Simulation summary

Calculations on glassy 69.5SiO2-19.8Al2O3-10.8CaO (mol%) with r2SCAN+rVV10 (remark: a learned potential made the glass) yield a vibrational specific heat (harmonic, T = 500 K) of 0.970 kJ/(kg K) and a vibrational specific heat (harmonic, T = 600 K) of 1.03 kJ/(kg K).
With r2SCAN+rVV10, we obtain for glassy Ge23Sb18Te48Se11 (remark: a learned potential made the glass) a vibrational specific heat (harmonic, T = 100 K) of 0.184 kJ/(kg K), a vibrational specific heat (harmonic, T = 150 K) of 0.206 kJ/(kg K), a vibrational specific heat (harmonic, T = 200 K) of 0.216 kJ/(kg K), a vibrational specific heat (harmonic, T = 250 K) of 0.220 kJ/(kg K), a vibrational specific heat (harmonic, T = 300 K) of 0.223 kJ/(kg K) and a vibrational specific heat (harmonic, T = 400 K) of 0.226 kJ/(kg K).
With r2SCAN+rVV10, we obtain for glassy 40TiO2-17.3Nb2O5-16Ta2O5-26.7HfO2 (mol%) (remark: a learned potential made the glass) a vibrational specific heat (harmonic, T = 100 K) of 0.159 kJ/(kg K), a vibrational specific heat (harmonic, T = 150 K) of 0.241 kJ/(kg K), a vibrational specific heat (harmonic, T = 200 K) of 0.305 kJ/(kg K), a vibrational specific heat (harmonic, T = 250 K) of 0.353 kJ/(kg K), a vibrational specific heat (harmonic, T = 300 K) of 0.389 kJ/(kg K) and a vibrational specific heat (harmonic, T = 400 K) of 0.437 kJ/(kg K).
With r2SCAN+rVV10, we obtain for amorphous Sb48Te52 (remark: a learned potential made the glass) a vibrational specific heat (harmonic, T = 100 K) of 0.169 kJ/(kg K), a vibrational specific heat (harmonic, T = 150 K) of 0.185 kJ/(kg K), a vibrational specific heat (harmonic, T = 200 K) of 0.191 kJ/(kg K), a vibrational specific heat (harmonic, T = 250 K) of 0.194 kJ/(kg K), a vibrational specific heat (harmonic, T = 300 K) of 0.196 kJ/(kg K) and a vibrational specific heat (harmonic, T = 400 K) of 0.197 kJ/(kg K).
With r2SCAN+rVV10, we obtain for glassy 39.4Ga2O3-42.5ZnO-18.1In2O3 (mol%) (remark: a learned potential made the glass) a vibrational specific heat (harmonic, T = 500 K) of 0.526 kJ/(kg K) and a vibrational specific heat (harmonic, T = 600 K) of 0.543 kJ/(kg K).
Calculations on melt-quenched amorphous Mo50Si32Ta18 with r2SCAN (remark: a learned potential made the glass) yield a vibrational specific heat (harmonic, T = 100 K) of 0.146 kJ/(kg K), a vibrational specific heat (harmonic, T = 150 K) of 0.196 kJ/(kg K), a vibrational specific heat (harmonic, T = 200 K) of 0.224 kJ/(kg K), a vibrational specific heat (harmonic, T = 250 K) of 0.241 kJ/(kg K), a vibrational specific heat (harmonic, T = 300 K) of 0.251 kJ/(kg K) and a vibrational specific heat (harmonic, T = 400 K) of 0.262 kJ/(kg K).
Calculations on glassy As36S33Se31 with r2SCAN+rVV10 (remark: a learned potential made the glass) yield a vibrational specific heat (harmonic, T = 500 K) of 0.391 kJ/(kg K) and a vibrational specific heat (harmonic, T = 600 K) of 0.394 kJ/(kg K).
With r2SCAN+rVV10, we obtain for amorphous Si93Ba7 oxynitride with 40% N (remark: a learned potential made the glass) a vibrational specific heat (harmonic, T = 100 K) of 0.201 kJ/(kg K), a vibrational specific heat (harmonic, T = 150 K) of 0.332 kJ/(kg K), a vibrational specific heat (harmonic, T = 200 K) of 0.447 kJ/(kg K), a vibrational specific heat (harmonic, T = 250 K) of 0.548 kJ/(kg K), a vibrational specific heat (harmonic, T = 300 K) of 0.632 kJ/(kg K) and a vibrational specific heat (harmonic, T = 400 K) of 0.761 kJ/(kg K).